Computed values

HSE06 predicts that the Ca$_{3}$Ga$_{3}$Ge$_{2}$Rh(10$\bar{1}$0) surface (P$\bar{6}$2m) (17.8 Å thick film) has a calculated E$_{g}$ of 0.0 eV.

PBEsol gives a (001) film of Au2Ag8Zn (about 12 Å thick (on the ordered crystal's own axes), with Cu for the outermost Ag) a calculated E$_{g}$ of 0.0 eV.

r2SCAN gives Ag$_{2}$HgSe$_{4}$Si (I$\bar{4}$2m) a calculated E$_{g}$ of 0.3 eV.

PBE0 gives BaGa$_{2}$O$_{7}$Sb$_{2}$ (R32) a calculated E$_{g}$ of 5.1 eV.

HSE06 predicts that a (010) film of Mg3Ga2Al (about 7 Å thick ({001} on the underlying tetragonal axes), with Ag for the outermost Mg) has a calculated E$_{g}$ of 0.0 eV.

HSE06+D3(BJ) predicts that a two-dimensional (2D) nanosheet of S$_{10}$SnW$_{4}$ (Cm) (1L) has a calculated E$_{g}$ of 0.3 eV.

PBEsol predicts that the (110) surface of Rb2MnCu2Te4 (C2/m) (7.6 Å film) has a calculated E$_{g}$ of 0.0 eV.

HSE06 predicts that a (100) film of SrMg2Ir2 (about 11 Å thick (on the ordered crystal's own axes), with Rh for the outermost Ir) has a calculated E$_{g}$ of 0.0 eV.

BEEF-vdW gives the LiO$_{2}$(001) surface (Pa$\bar{3}$) (9.6 Å thick film) (remark: doubtful: the cells may be in different spin or electronic states, so their differences needn't come from the stated change) a calculated E$_{g}$ of 0.0 eV.

r2SCAN gives a (110)-oriented slab of AgIn$_{5}$Mg$_{4}$ (approximately 9 Å thick, with Cd on the outermost In sites) a calculated E$_{g}$ of 0.0 eV.

HSE12s predicts that the Au$_{4}$HfSc(010) surface (C2/m) (8.8 Å thick film) has a calculated E$_{g}$ of 0.0 eV.

HISS predicts that the SeTe$_{2}$Y$_{3}$(110) surface (I4/mmm) (11.8 Å thick film) has a calculated E$_{g}$ of 0.0 eV.

r2SCAN predicts that the Cd$_{4}$S$_{3}$Se$_{2}$Zn(010) surface (Cm) (8.2 Å thick film) has a calculated E$_{g}$ of 2.1 eV.

PBEsol gives the Co$_{4}$CuPt$_{5}$(110) surface (P4/mmm) (7.6 Å thick film) a calculated E$_{g}$ of 0.0 eV.

HSE06 gives the (100) surface of Ti2Pd2In (P4/mbm) (3.7 Å film) a calculated E$_{g}$ of 0.0 eV.

HSE06 gives a (110)-oriented slab of CuNiY (roughly 9 angstroms thick, using the ordered phase's crystallographic axes) a calculated E$_{g}$ of 0.0 eV.

HSE06 predicts that BaCl$_{4}$Eu$_{3}$H$_{4}$ (I4mm) has a calculated E$_{g}$ of 2.6 eV.

r2SCAN predicts that the AlBIn$_{2}$Sb$_{4}$(010) surface (Cm) (8.6 Å thick film) has a calculated E$_{g}$ of 0.8 eV.

r2SCAN+rVV10 predicts that FeCo5Ni2 (I4/mmm) has a calculated E$_{g}$ of 0.0 eV.

HSE06+D3 predicts that a two-dimensional (2D) nanosheet of Hf$_{3}$S$_{2}$Se$_{3}$Te (Cm) (1L) has a calculated E$_{g}$ of 0.8 eV.

r2SCAN-L gives Hf$_{3}$Ir (Pm$\bar{3}$n) a calculated E$_{g}$ of 0.0 eV.

WC gives the AuRhZr(110) surface (I4mm) (12.1 Å thick film) a calculated E$_{g}$ of 0.0 eV.

PBEsol+DMFT predicts that the NTaV(11$\bar{2}$0) surface (P3m1) (6.0 Å thick film) has a calculated E$_{g}$ of 0.0 eV.

r2SCAN+rVV10 gives the BaCuSbSn(100) surface (Cmcm) (11.8 Å thick film) a calculated E$_{g}$ of 0.0 eV.

rev-vdW-DF2 gives the (010) surface of Y2S3 (Pnma) (7.7 Å film) a calculated E$_{g}$ of 2.1 eV. Measurements on bulk Y2S3 (monoclinic, P21/m) find a band gap of 2.58 eV.

HISS gives Ca$_{6}$Cl$_{6}$O$_{2}$S (P$\bar{3}$1m) a calculated E$_{g}$ of 5.8 eV.

HSE06 predicts that WS2O (P4/mmm) has a calculated E$_{g}$ of 0.0 eV.

HSE06 gives Co$_{2}$YZr (P4/mmm) a calculated E$_{g}$ of 0.0 eV.

HSE06 predicts that the Ir$_{2}$VZn(110) surface (P4/mmm) (3.9 Å thick film) has a calculated E$_{g}$ of 0.0 eV.

HSE06 gives the ScSe$_{4}$Y$_{4}$(110) surface (I4/m) (18.5 Å thick film) a calculated E$_{g}$ of 0.0 eV.

r2SCAN predicts that the AgBaI$_{3}$(001) surface (C2/m) (15.2 Å thick film) has a calculated E$_{g}$ of 3.3 eV.

mBEEF gives a sheet of BiSb5SeTe8 (Cm) (2 layers) a calculated E$_{g}$ of 0.6 eV.